compound  theory  calculated band gap [eV]  observed
cassiterite (stannic oxide)  GW (G₀W₀@PBE)  2.51  band gap = 3.5 eV (n-type electrode)